Computed values

hybrid DFT (HSE06) predicts that CaCu2Sn2 (space group C2/m) (-1% uniaxial strain along [001]) (remark: without LO-TO splitting) has a top zone-centre optical mode of 219 1/cm. DFT (PBEsol) gives Ga5AlN5As (space group P3m1) (remark: without LO-TO splitting) a top zone-centre optical mode of 711 1/cm.